Within LDA, chalcopyrite lithium gallium telluride (at a pressure of 2 GPa) is found to have a volume per atom of 26.7 Å³ per atom. Within SevenNet-0 (machine-learned potential), Mo2GeSi (Fm-3m, #225) is found to have a volume per atom of 14.8 Å³ per atom.